Computed values

1. low-density a-InGaZnO4 (ρ = 5.53 g/cm³), Zn atom (neighbours O at 1.96, 1.98, 2.01 and 2.02 Å; H at 1.73 Å; nearest metal Zn at 2.81 Å; 1.73 Å from the defect) at interstitial H (charge 0; as H on metal; nearest metals Zn at 1.7 Å, Zn at 1.8 Å, Ga at 2.6 Å, Ga at 3.3 Å and Zn at 3.3 Å): DFT (r2SCAN) (remark: a learned potential made the glass; the isotropic part lacks core polarization; this form is never the stable one in HSE06) Fermi contact term a_iso for ⁶⁷Zn -61.9 MHz, principal ⁶⁷Zn HFCC (smallest in magnitude) -42.1 MHz, principal ⁶⁷Zn hyperfine coupling constant of intermediate magnitude -63.1 MHz, principal ⁶⁷Zn hyperfine coupling constant of largest magnitude -80.7 MHz